Task: estimate the HISS result for O at an interstitial site in amorphous In-Ga-Zn oxide (In:Ga:Zn = 1:4:1 at. ratio) (at a site where it rests at charge 0 as a peroxide ion, with O bonded to In at 2.17 Å, In at 2.23 Å, and O bonded to Ga at 1.93 Å, Ga at 2.02 Å) (remark: a learned potential made the glass; not checked against measurements, and a related check on crystals missed; one site in one model).
Answer: charge-state transition level (2-/0) under the CBM 1.55 eV and charge-state transition level (2-/0) referenced to the VBM 2.27 eV

Task: estimate the r²SCAN+rVV10 result for a single silver adatom on the hydrogen-terminated (111) surface of silicon (one hydrogen atom per top-layer atom) (remark: this method missed its lab check on barriers; may depend on the cell and k-mesh).
Answer: adatom migration barrier for hopping in the most favorable direction 0.087 eV

Q: What does r2SCAN give for Cd migration along the Σ5 (210)[001] symmetric tilt grain boundary in fcc Cu (remark: this method missed its lab check)?
A: The total activation energy for diffusion along [001] is 1.39 eV and the total activation energy for diffusion along [1-20] is 1.39 eV.

Q: What does B2GP-PLYP-D3(BJ)//ωB97X-D3(BJ) give for the gas-phase dissociative ionization e⁻ + PH2(SiMe3) → PH(SiMe3)⁺ (rearranged) + H + 2 e⁻ (remark: not checked against measurements)?
A: The thermochemical threshold Eth(0 K) is 10.57 eV.

Task: estimate the HSE06 result for interstitial Ga in cubic GaP (charge +2, spin 1/2, about Td symmetry, nucleus: P with 5 Ga at 2.41 to 2.46 Å, 2.41 Å from the atom with the most spin, mean of 4 alike) (remark: the isotropic part lacks core polarization).
Answer: isotropic ³¹P hyperfine coupling constant 80.7 MHz and anisotropic part of the ³¹P hyperfine tensor, (A∥ − a_iso)/2 6.56 MHz

Q: What does r2SCAN give for an O atom (bonded to 2 In, 1 Ga and 1 Zn; 2.45 Å from the defect) at interstitial H (charge -1; as H on metal; nearest metals Zn at 1.8 Å, In at 1.8 Å, In at 2.8 Å, Ga at 2.9 Å and In at 3.0 Å) in amorphous 4:1:1 indium-gallium-zinc oxide (remark: not checked against measurements; a learned potential made the glass; usually not the lowest form at this charge; without the cell's charged background, about 0.2 eV higher per unit of positive charge; with the core hole its sign may differ)?
A: The initial-state O 1s binding energy relative to the average for oxygen in the defect-free film is -0.49 eV and the O 1s binding energy shift in the initial-state approximation, relative to the same atom without the defect is -0.04 eV.

Q: What does HSE06 + Boltzmann transport with a constant relaxation time give for delta-AuSn (P63/mmc) (r2SCAN structure) (remark: the same calculation in r2SCAN missed its lab check on Hall coefficients for a constant mean free path)?
A: The low-field ordinary Hall constant at 295 K for a field applied along the a direction (positive if hole-like) is -1.30 ×10⁻¹⁰ m³/C, the low-field ordinary Hall coeff. (295 K, B ∥ c, n-type negative) is -1.79 ×10⁻¹⁰ m³/C and the low-field ordinary Hall constant at 295 K, averaged over field directions (positive if hole-like) is -1.47 ×10⁻¹⁰ m³/C.

Q: What does scalar-relativistic PBE0 give for a free pair of neutral phosphorus and rubidium atoms (lowest electronic state found, relative to the separate atoms) (remark: not checked against measurements)?
A: The potential energy of interaction with the atoms 1.1 Å apart is 78.71 eV, the potential energy of interaction with the atoms 1.2 Å apart is 52.24 eV, the potential energy of interaction with the atoms 1.3 Å apart is 34.54 eV, the potential energy of interaction with the atoms 1.4 Å apart is 22.86 eV, the potential energy of interaction with the atoms 1.5 Å apart is 15.18 eV and the potential energy of interaction with the atoms 1.6 Å apart is 10.15 eV.